Computed values

- AlN(10-10) with 1 ML NH₂ atop surface Al and 1 ML H atop surface N (one per site), band of the wag of NH2 bonded to Al and Hf (mixed with the twist of NH2 bonded to Al and Hf; 2 modes per cell) at the reacting site after the step N-H* + Hf(NEtMe)4 → N-Hf(NEtMe)3* + HNEtMe, 0.9 nm² supercell: rev-vdW-DF2 (remark: not checked against measurements; the product may have lower forms) infrared intensity (per cell, field normal to the surface) 55 km/mol
- (2×1)-reconstructed Si(100) surface with each dimer atom capped by a single H, band of the N-C stretch of CH2 bonded to C and N (mixed with the N-C stretch of CH3 bonded to N; skeletal bend at Si bonded to N and three Si; one mode per cell) at the reacting site after the step Si-H* + Hf(NEtMe)4 → Si-NEtMe* + HfH(NEtMe)3, 1.2 nm² supercell: DFT-PBEsol (remark: not checked against measurements; the product may have lower forms) infrared intensity (per cell, field normal to the surface) 2.0 km/mol
- SiO₂(101) (α-cristobalite, 4.9 single silanols/nm²), band of the bend of CH bonded to two C and Hf (the 4th highest in wavenumber of 5 such; 2 modes per cell) at the reacting site before the step O-Hf(C5H5)(NMe2)2* → O-HfH(C5H5)(NMe2)* + MeN=CH2 (earlier: HfCp(NMe2)3 binds at O-H and loses NMe2 as HNMe2), 1.6 nm² supercell: DFT-PBEsol (remark: not checked against measurements; rough, from few k-points) infrared intensity (per cell, summed over both in-plane directions) 5.2 km/mol
- β-Si₃N₄(0001) with surface densities of 6.0 nm⁻² for NH₂ and 6.0 nm⁻² for NH, band of the bend of NH bonded to two Si (mixed with the wag of NH2 bonded to Si; the lower in wavenumber of 2 such; 9 modes per cell), 1.5 nm² supercell: rev-vdW-DF2 (remark: not checked against measurements) infrared intensity (per cell, field normal to the surface) 0.0 km/mol